{"formula": "ThSbTe", "sg": "P4/nmm", "xc": "the Boltzmann equation for a metal (r2SCAN, scaled by Ziman's formula, with PBEsol's spin-orbit correction)", "phonon-limited resistivity at 77 K by Ziman's formula in r2SCAN, with any correction for spin-orbit coupling [μΩ cm]": 6.61}